Simulation summary

| crystal | system | theory | remark | N transfer energy from the film into the electrode [eV] |
|---|---|---|---|---|
| parallel-plate capacitor of wurtzite-type Al0.67Sc0.33N(0001) with both Ir(111) plates grounded | 8 cation planes thick, ordered alloy with zigzag chains of the rarer cation, fcc Ir strained to fit the film, abrupt single-domain model, polarized from bottom to top, with one N moved from the film's outermost layer into the electrode at the top interface, one per 55 Å², neutral cell | LDA on r2SCAN+rVV10 geometries | not checked against measurements | 2.91 |